LDA gives GaIn2As3 (#36) (remark: doubtful: it includes the strain energy of another functional's geometry) a ΔH_f of -0.22 eV atom⁻¹.
PBE gives Co6MgGe3Si3 (#187) (biaxial ε_∥ = +1.2%, (0001) plane) an electronic DOS in a window of about ±0.4 eV centered on the Fermi energy of 0.535 states/eV per atom, a strain-induced change in total energy of 3.732 meV atom⁻¹ and an average in-plane stress (σ_xx + σ_yy)/2 (tensile > 0) of 4.132 GPa.
HSE06@PBE predicts that a sheet of Sn2SeTe (remark: doubtful: the k-points may have missed a band edge, or a crossing of bands) has an IP of 4.41 eV.
r²SCAN gives B-Ta2O5 (C2/c) (+2.4% biaxial strain in the (001) plane) an average in-plane stress (σ_xx + σ_yy)/2 (tensile > 0) of 6.564 GPa.
PBEsol gives SnPbS2 (#166) an elastic stiffness coefficient c44 of 52.20 GPa, a ν (Hill average) of 0.265, an aggregate compressional wave velocity V_P of 3.999 km s⁻¹, a transverse wave speed c_T in a polycrystalline solid of 2.262 km s⁻¹ and a Θ_D (elastic) of 257.2 K.
PET-MAD-S 1.6 (machine-learned potential) predicts that Na2LiTe3 (Cmcm) has a cell volume per atom of 29.7 Å³ per atom.
r2SCAN+rVV10 predicts that TiZrSr2O6 (#99) (remark: doubtful: it includes the strain energy of another functional's geometry) has a relative energy E_rel (reference: Pmm2 structure) of 2.68 meV atom⁻¹.
PBE gives HfAl2CaO6 (#123) an elastic stiffness coefficient c13 of 109.8 GPa, an elastic stiffness coefficient c33 of 357.1 GPa, an elastic stiffness coefficient c44 of 135.0 GPa, a ν (Hill average) of 0.227, an aggregate compressional wave velocity V_P of 7.780 km s⁻¹ and a transverse wave speed c_T in a polycrystalline solid of 4.624 km s⁻¹.
PBEsol gives BaB2S4 (#9) (biaxial ε_∥ = +2.4%, (100) plane) a longest Ba bond length in the first coordination shell of 3.462 Å and a (100) out-of-plane strain of -2.456 %.
PBE gives lead monoselenide (#194) a calculated density of 6.459 g/cc, an average nearest-neighbor distance of 3.008 Å, a unit-cell edge length a of 5.209 Å, a lattice parameter c of 6.262 Å and a Pb-site bond length averaged over the 4 nearest neighbours of 3.038 Å. In experiments on PbSe (clausthalite, cubic, Fm-3m), the density is 8.1 g/cm³ (single crystal).
HSE06@PBE gives CdHgPCl (Pmm2) (+2.4% biaxial strain in the (010) plane, other dimensions held) a calculated direct band gap of 1.867 eV.
PBE+U predicts that Ir2FeSr7O12 (#155) has a cell volume per atom of 14.6 Å³ per atom.